Computed values

Al3PAs2 (P3m1, trigonal), under an applied pressure of 3 GPa | r²SCAN (remark: without LO-TO splitting) | highest phonon wavenumber at q = 0 (without LO–TO splitting) 453 cm-1
epsilon1-copper germanide (Pmmn, orthorhombic), -0.75% isotropic strain within the (001) plane | PET-OMat-S (machine-learned potential) (remark: without LO-TO splitting) | highest phonon wavenumber at q = 0 (without LO–TO splitting) 243 cm-1
HfTiMoCo (P4mm, tetragonal) | r²SCAN (remark: without LO-TO splitting) | highest phonon wavenumber at q = 0 (without LO–TO splitting) 280 cm-1
Fe2Mn2Al (R-3m, rhombohedral) | r²SCAN (remark: without LO-TO splitting) | highest phonon wavenumber at q = 0 (without LO–TO splitting) 354 cm-1